titanium arsenide (P6₃/mmc, #194), pressurized to 5 GPa | DFT (LDA) | density of states within about 0.2 eV of the Fermi level: 0.384 states/eV per atom
CaLiScIn (F-43m) | BEEF-vdW | density of states within about 0.2 eV of the Fermi level: 0.716 states/eV per atom | mean Fermi velocity: 3.140 10⁵ m/s